First-principles data

With PBEsol, we obtain for a (010)-oriented surface of Rh-Zn-Al compound Rh₃Zn₂Al [Cmmm, orthorhombic] (slab thickness = 18.9 Å) a DOS within ~0.2 eV of EF of 0.413 states/eV per atom.

With PBEsol+DMFT, we obtain for the Mg-Ir-Rh-Al compound MgIrRhAl [F4̄3m, cubic] a largest screened d-shell local moment in the paramagnetic phase of 0.044 Bohr magnetons, a maximum short-time (τ = 0) d-shell moment of 1.077 Bohr magnetons and a quasiparticle mass enhancement 1/Z of 1.038.